Computed values

Task: estimate the PBEsol+DMFT result for Nb2SeS [Cm].
Answer: largest persistent d-electron local moment in the paramagnet 0.139 μ_B, largest instantaneous d-shell moment m_inst 1.734 μ_B and quasiparticle mass renormalization 1.124

Q: What does PBEsol+DMFT give for Co2Ag3Al3 [P4/mmm, no. 123]?
A: The largest persistent d-electron local moment in the paramagnet is 0.383 μ_B, the largest instantaneous d-shell moment m_inst is 1.381 μ_B and the quasiparticle mass renormalization is 1.685.

Task: estimate the PBEsol+DMFT result for L12 CrPt3 (under biaxial strain of -1.5% in the (110) plane).
Answer: largest persistent d-electron local moment in the paramagnet 3.250 μ_B and largest instantaneous d-shell moment m_inst 3.561 μ_B

Q: What does PBEsol+DMFT give for orthorhombic CaVO3 [Pnma] (at 2 GPa)?
A: The largest persistent d-electron local moment in the paramagnet is 0.451 μ_B, the largest instantaneous d-shell moment m_inst is 1.576 μ_B and the quasiparticle mass renormalization is 1.706.

Task: estimate the PBEsol+DMFT result for Cu3AsS4 [Pc, no. 7].
Answer: largest persistent d-electron local moment in the paramagnet 0.017 μ_B, largest instantaneous d-shell moment m_inst 0.404 μ_B and quasiparticle mass renormalization 1.004

Task: estimate the PBEsol+DMFT result for CrRh2Te4 [C2/m, no. 12] (-3% biaxial (100) strain at constant perpendicular cell length).
Answer: largest persistent d-electron local moment in the paramagnet 2.963 μ_B and largest instantaneous d-shell moment m_inst 3.279 μ_B

Q: What does PBEsol+DMFT give for Nb2AlC MAX phase [P6_3/mmc, no. 194] (ε = +3.6% along [11-20], all other strain components zero)?
A: The largest persistent d-electron local moment in the paramagnet is 0.065 μ_B, the largest instantaneous d-shell moment m_inst is 1.698 μ_B and the quasiparticle mass renormalization is 1.083.

Q: What does PBEsol+DMFT give for Co3Pd5 [P4/mmm]?
A: The largest persistent d-electron local moment in the paramagnet is 1.848 μ_B and the largest instantaneous d-shell moment m_inst is 1.982 μ_B.

Q: What does PBEsol+DMFT give for Ag7Ni3 [C2/m, no. 12]?
A: The largest persistent d-electron local moment in the paramagnet is 0.414 μ_B, the largest instantaneous d-shell moment m_inst is 1.015 μ_B and the quasiparticle mass renormalization is 2.400.

Q: What does PBEsol+DMFT give for ZrTiVN3 [P3m1, no. 156] (-4.5% biaxial (11-20) strain at constant perpendicular cell length)?
A: The largest persistent d-electron local moment in the paramagnet is 0.677 μ_B, the largest instantaneous d-shell moment m_inst is 1.873 μ_B and the quasiparticle mass renormalization is 1.599.

Task: estimate the PBEsol+DMFT result for CoPtNiSi3 [Pmm2, no. 25] (ε = -3.6% along [100], all other strain components zero).
Answer: largest persistent d-electron local moment in the paramagnet 0.086 μ_B, largest instantaneous d-shell moment m_inst 1.302 μ_B and quasiparticle mass renormalization 1.120

Task: estimate the PBEsol+DMFT result for ZrNb3Se8 [R-3m, no. 166] (with the lattice vectors of ZrTi3Se8).
Answer: largest persistent d-electron local moment in the paramagnet 0.199 μ_B, largest instantaneous d-shell moment m_inst 1.708 μ_B and quasiparticle mass renormalization 1.134